Computed values

Within r2SCAN+rVV10//rev-vdW-DF2, Al(CH3)I(ads) → Al(CH3)(ads) + I(ads) on the Mo(111) surface (remark: this method puts whole depositions too far uphill) is found to have a reaction energy (each species adsorbed separately) of -0.67 eV.

O interstitial inside the layer of free-standing monolayer 2H-MoSe2 was studied in r2SCAN+rVV10, where its most stable charge with Fermi level in mid gap equals 0.00 e.

Within RPBE//rev-vdW-DF2, the reaction IrH(PF3)* → Ir(PF3)* + H* on Si-terminated IrSi(011) (axes b < a < c) is found to have an activation barrier from the adsorbed reactant of 0.81 eV.

Within HISS + transition-state theory with r2SCAN prefactors, oxygen vacancy (V_O) in amorphous indium gallium zinc oxide with In:Ga:Zn = 2:1:2 (161-atom cell, configuration 6) (remark: a learned potential made the glass; not checked against measurements; the highest saddle's energy is only estimated; corrected for the glass's own relaxation) is found to have a log10 of the defect's diffusivity in cm²/s (at 300 °C, Fermi level at the conduction band minimum, with trapping at charge 0) of -16.4 and a log10 of the defect's diffusivity in cm²/s (at 400 °C, Fermi level at the conduction band minimum, with trapping at charge 0) of -14.2.

Within r2SCAN+rVV10, substitutional antimony on the arsenic site (SbAs) in monoclinic As2Se3 (P21/c, No. 14) (4e position, CN = 3 (Se), average neighbour distance 2.43 Å) is found to have a Bader charge of the Sb atom (defect charge 0) of 0.94 e.

Within rev-vdW-DF2//r2SCAN+rVV10, AlMe2Cl-adsorbed Si(111) slab with one F atom on each top Si atom (coverage 0.87 per nm², reacted: AlC2H6FCl (with F from the surface, on Si)) (remark: not checked against measurements; an idealized termination; counts from the monomer, though the vapour can be largely dimers; other products may be lower) is found to have a reactive adsorption energy from the gas (negative if exothermic) of -0.64 eV.

Within DFT (LDA), layered hexagonal (held flat) Al0.75Sc0.25N with Ca on 2.08% of the cation sites and Hf on 2.08% of the cation sites (stress-free, one quasi-random Al34Sc12HfCaN48 cell) (remark: not checked against measurements) is found to have an energy relative to the wurtzite phase of 65.4 meV per formula unit.

Within harmonic transition-state theory on RPBE//rev-vdW-DF2, the elementary step Al(CH3CH(CH2)CH3)F2* → CH3CH(CH2)CH3* + AlF2* on RuAl(100) with Al termination is found to have a log10 of the forward rate constant in s⁻¹ (200 °C) of -0.5, a log10 of the forward rate constant in s⁻¹ (300 °C) of 1.8, a log10 of the forward rate constant in s⁻¹ (400 °C) of 3.5, a log10 of the backward rate constant in s⁻¹ (300 °C, per site at unit coverages) of 7.4 and a log10 of the reaction probability per collision from the gas (300 °C) of -2.9.

ZrO2:Sc,Mo (6.25 and 3.12 cat%, respectively) in the monoclinic P21/c phase (fully relaxed, single Zr29Sc2MoO64 SQS) was studied in hybrid DFT (HSE06) (remark: not checked against measurements), where its shortest edge of the pseudocubic cell equals 5.140 Å, its middle edge of the pseudocubic cell equals 5.185 Å and its longest edge of the pseudocubic cell equals 5.322 Å.

Within B2GP-PLYP-D3(BJ)//ωB97X-D3(BJ), the gas-phase dissociation Pd(hfac)2 → Pd(hfac) + hfac (hfac: hexafluoroacetylacetonato) (remark: not checked against measurements) is found to have a bond dissociation energy at 0 K of 3.67 eV.

Within r2SCAN with HSE06 band edges, substitutional titanium on the hafnium site (TiHf) in HfSiO4 (I41/amd, No. 141) (remark: such peaks were too low in GaN; this method missed its lab check on levels) is found to have an emission peak if radiative (hole capture at charge -1) of 3.32 eV.

an N vacancy near the SiO2/Si3N4 interface (interface 1, depth 0.7 Å into a-Si3N4, 3 silicon neighbors) was studied in hybrid DFT (HSE06) (remark: one site in one model; shallow levels aren't counted; the defect moves or rebonds away from this site), where its stable charge with the Fermi level at the VBM of amorphous Si3N4 equals 1 e and its stable charge with the Fermi level at the CBM of amorphous Si3N4 equals -1 e.

Within transition-state theory on r2SCAN+rVV10, the reaction O-H* + WCl5 → O-WCl4* + HCl on Cu2O(100) with 5.6 bridging OH/nm² (model of native copper oxide) (cell footprint 1.43 nm², gas pressure set to 10 Pa) (remark: this method missed its lab check on sticking probabilities; a lower, reacted state exists; an electron probably moves on adsorption; includes a rearrangement of the surface; with estimated vibrations) is found to have a log10 of the net rate per site in s⁻¹, ignoring competing reactions (150 °C) of 4.1, a log10 of the net rate per site in s⁻¹, ignoring competing reactions (250 °C) of 4.1, a log10 of the net rate per site in s⁻¹, ignoring competing reactions (350 °C) of 4.0 and a log10 of the net rate per site in s⁻¹, ignoring competing reactions (450 °C) of 4.0.

a ferroelectric o-phase (Pca21) Hf0.5Zr0.5O2 (001) layer between two grounded Ti-terminated TiN (111) contacts (8 cation planes thick, ordered alloy, rock-salt TiN strained to fit the film, abrupt single-domain model, polarization counted from cubic fluorite, with 1/2 F added for each outermost cation at its top interface) was studied in PBEsol on r2SCAN+rVV10 geometries (remark: not checked against measurements; sensitive to spin; such voltages were far off in lab checks, mostly with the wrong sign), where its built-in voltage (top electron barrier minus bottom, at zero displacement field) equals -0.07 V.

Within harmonic transition-state theory on optB88-vdW//rev-vdW-DF2, the elementary step SiH2I2* → SiH2I* + I* on NiSi(111) (Ni/Si termination, Si precoverage 2.6 nm⁻²) (slab area 1.16 × 10⁻¹⁴ cm² per cell) (remark: the same calculation in rev-vdW-DF2 missed its lab check on clean surfaces' barriers) is found to have a log10 of the forward rate constant in s⁻¹ (200 °C) of 7.5, a log10 of the forward rate constant in s⁻¹ (300 °C) of 8.3, a log10 of the forward rate constant in s⁻¹ (400 °C) of 8.9, a log10 of the backward rate constant in s⁻¹ (300 °C, per site at unit coverages) of 0.7 and a log10 of the reaction probability per collision from the gas (300 °C) of -2.5.

Within DFT (r2SCAN), Sn2Ni4Ca (I4/mcm, No. 140) is found to have a lattice constant a of 7.646 Å and a lattice constant c of 7.783 Å.

Within rev-vdW-DF2, the reaction cyclo[CH2CH2CH2CH2CH2]* → cyclo[CH2CH2CH2CH2CH]* + H* on Si-terminated TiSi(210) (axes b < c < a) is found to have a C-H distance in the transition state (breaking bond) of 1.73 Å, a magnitude of the transition state's imaginary frequency (rigid slab) of 714 cm-1, a net Bader charge on the adsorbate in the transition state of -0.60 e and a zero-point correction to the forward barrier of -0.16 eV.

The reaction F* + HfCp(NMe2)3 → NMe2* + Hf(C5H5)F(NMe2)2 (HfCp(NMe2)3 = (cyclopentadienyl)tris(dimethylamido)hafnium) on amorphous Si3N4 functionalized with fluorine at 4.3 atoms/nm² and NH at 4.3 groups/nm² (1.16 nm² of surface per supercell) was studied in r2SCAN+rVV10 (remark: its edge-sharing tetrahedra may be unusually reactive; one patch of a glass that a learned potential made; the product isn't quite the equation's; the slab has a lower form), where its length of the new N-Si bond in the product equals 1.70 Å.

the aqueous oxidation of the Si-As bond of Si(OH)3-AsH2 (a cluster model of arsenic-doped silicon) by HO2⁻ (explicit solvation by 3 extra waters, 1 molar etchant, oxidation in more than one elementary step) was studied in ωB97M-V/SMD//B3LYP-D4 (remark: this method missed its lab check), where its gas-phase electronic part of the Gibbs energy barrier at 25 °C equals 18.1 kJ/mol, its continuum solvation part of the Gibbs energy barrier at 25 °C equals 15.1 kJ/mol, its zero-point part of the Gibbs energy barrier at 25 °C equals 0.3 kJ/mol, its thermal enthalpy part of the Gibbs energy barrier at 25 °C equals -3.4 kJ/mol and its entropic (-TΔS) part of the Gibbs energy barrier at 25 °C equals 10.5 kJ/mol.

Within DFT (r2SCAN), an In atom (bonded to 6 O; 3.63 Å from the defect) at an O vacancy holding two H (charge +2; as one H on metal and a hydroxyl; the missing O was bonded to 1 In and 2 Zn; nearest metals Zn at 1.9 Å, In at 2.2 Å, Zn at 2.4 Å, In at 3.1 Å and Zn at 3.6 Å) in a-In–Ga–Zn–O with cation ratio In:Ga:Zn = 2:1:3 (remark: such values missed their lab check, which had only other elements; a learned potential made the glass) is found to have a quadrupole coupling C_Q of ¹¹⁵In of -165 MHz and a field-gradient asymmetry η of 0.43.

Within r2SCAN-D4//ωB97X-D3(BJ), the gas-phase dissociation Si(nBu)F2 → Si(nBu)F + F (remark: not checked against measurements) is found to have a bond dissociation energy at 0 K of 5.48 eV.

Within transition-state theory with Eckart tunneling on PBE0-D3(BJ)//ωB97X-D3(BJ) (ωB97X-V for some structures), the gas-phase addition WOF4 + CH3OH → W(CH3O)(OH)F4 (remark: not checked against measurements; may be far slower at low pressure) is found to have a log10 of the rate constant in cm³ molecule⁻¹ s⁻¹ (100 °C, high-pressure limit) of -19.6, a log10 of the rate constant in cm³ molecule⁻¹ s⁻¹ (200 °C, high-pressure limit) of -18.6, a log10 of the rate constant in cm³ molecule⁻¹ s⁻¹ (300 °C, high-pressure limit) of -17.8 and a log10 of the rate constant in cm³ molecule⁻¹ s⁻¹ (400 °C, high-pressure limit) of -17.3.

Within r2SCAN with half a core hole, an O atom (neighbours Ga at 1.95 Å (which has 5 O), In at 2.15 Å (6 O), In at 2.19 Å (5 O), In at 2.31 Å (6 O)) in a-In–Ga–Zn–O with cation ratio In:Ga:Zn = 4:1:1 (undefected host, quenched structure no. 2, broadening width 1 eV, energies corrected to reproduce the experimental peak in ZnO) (remark: such values missed their lab check; a learned potential made the glass) is found to have an onset of the O K-edge absorption (where the cross-section reaches 0.25 Mb) of 531.93 eV, a centroid of the O K-edge absorption (over 528 to 548 eV) of 538.58 eV, a peak energy of the O K-edge absorption (1st of 2 peaks) of 533.5 eV and a peak energy of the O K-edge absorption (2nd of 2 peaks) of 539.7 eV.

the fragmentation of adsorbed Al(C2H5)I into AlI and C2H5 adspecies on Al-terminated Al3Ti(110) was studied in rev-vdW-DF2 (remark: this method missed its lab check; the top lies below the separated reactants or products), where its activation barrier from the adsorbed reactant equals 0.43 eV.